Calculated properties

TASK gives a (0001) slab of Fe-Co-Al compound Fe2Co2Al [R-3m, #166] (d_slab = 4.1 Å) a work function of 3.57 eV.
HSE06 predicts that a (101) slab of Nb-V-W compound Nb5VW4 [P4/mmm, #123] (d_slab = 6.3 Å) has a work function of 3.74 eV.
MS-B86bl predicts that the (100) surface of Sn3Ge5C2 [Imm2] (7.7 Å film) has a work function of 4.32 eV.
r2SCAN gives a thin (110)-oriented layer of Y-Sc-Ag-Cu compound YScAgCu (approximately 10 Å thick, with La on the outermost Y sites) a work function of 2.92 eV.
r2SCAN gives a (001) slab of Hf-Pt compound Hf2Pt3 [I4/mmm, #139] (d_slab = 7.3 Å) (remark: doubtful) a work function of 5.11 eV.
LDA gives a (010) slab of Ni-Cu-Sn compound Ni3CuSn3 [Cm, #8] (d_slab = 6.1 Å) a work function of 4.66 eV.
LDA gives a (101) slab of Mg-Pd-Zn compound Mg2Pd3Zn [P4/mmm, #123] (d_slab = 11.4 Å) a work function of 3.68 eV.
WC gives a (11-20) slab of barium palladium germanide (Ba2PdGe) [R3m, #160] (d_slab = 9.0 Å) a work function of 1.92 eV.
r2SCAN predicts that a (110) slab of La-Zn compound La8Zn [I4/mmm, #139] (d_slab = 7.5 Å) has a work function of 2.89 eV.
rev-vdW-DF2 predicts that a 2D form of palladium fluoride (PdF4) [Cmce, #64] (3 layers thick) has a work function of 9.27 eV.
HSE06 predicts that the (001) surface of Hf3Nb2C3N2 [I4/mmm] (11.3 Å film) has a work function of 3.50 eV.
PBEsol gives a (010) slab of titanium vanadium silicide (Ti2V3Si4) [P2_1/c, #14] (d_slab = 12.8 Å) a work function of 3.87 eV.
vdW-DF2 predicts that a 2D form of niobium sulfide (NbS2) [R3m, #160] (1 ML) has a work function of 5.68 eV.
HSE06 predicts that the (10-11) surface of Au4InGa2 [R-3m] (10.9 Å film) has a work function of 4.43 eV.
HSE03 gives the (010) surface of Ca2GaAl2 [C2/m] (4.5 Å film) a work function of 3.20 eV.
PBEsol predicts that a (100) slab of Au-Al compound Au8Al [C2/m, #12] (d_slab = 4.4 Å) has a work function of 4.98 eV.
LDA gives a (10-10) slab of Mg-Y-Cu-Ga compound Mg3Y3Cu2Ga [P-62m, #189] (d_slab = 19.3 Å) a work function of 3.38 eV.
r2SCAN predicts that the (110) surface of VCr [Imma] (3.5 Å film) (remark: doubtful) has a work function of 4.20 eV.
HSE06 predicts that a (100) slab of barium gold phosphide (BaAu2P4) [Fddd, #70] (d_slab = 6.5 Å) (remark: doubtful) has a work function of 4.15 eV.
r²SCAN+D3(BJ)-ATM gives a (110) slab of lithium scandium iridium antimonide (LiScIrSb) [F-43m, #216] (d_slab = 9.0 Å) a work function of 2.56 eV.
MS-B86bl gives a thin (100)-oriented layer of NiCaCN (~9 Å thick, indexed on the ordered crystal's axes, outermost Ca replaced by Pb) a work function of 3.69 eV.
MS-PBEl predicts that a (0001) slab of Rh-Cu-Zn compound Rh2Cu2Zn3 [R-3m, #166] (d_slab = 12.0 Å) has a work function of 4.50 eV.
MS0 predicts that a (101) slab of Pd-Ni-Al compound PdNi2Al3 [P4/mmm, #123] (d_slab = 11.1 Å) has a work function of 4.39 eV.
r²SCAN+SOC predicts that a (10-10) slab of La-Rh-Ag-In compound La3RhAg2In3 [P-62m, #189] (d_slab = 19.5 Å) has a work function of 2.69 eV.